Simulation summary

R-3c AlF3(11-20) on Pm-3m NiAl(110); r2SCAN+rVV10 (remark: this method missed its lab check); film material's bulk static relative permittivity normal to the interface: 4.74; electronic contribution to the film material's bulk dielectric constant along the normal: 1.98
PtZn on AlGaAs$_{2}$ (001); r2SCAN; interfacial energy: 0.57 J/m^2
SnTe (100) (Fm$\bar{3}$m)/SrNiF$_{6}$ (11$\bar{2}$0) (R$\bar{3}$m); r2SCAN+rVV10; work of separation per unit area: 1.49 J/m^2; shortest nearest-neighbor distance across the interface: 1.97 Å; interface dipole Δ: -2.97 eV
amorphous Zr0.6Si0.4O2 on 4H-SiC; dielectric-dependent PBE0 (remark: a learned potential made the glass); computed energy gap of the insulator: 6.726 eV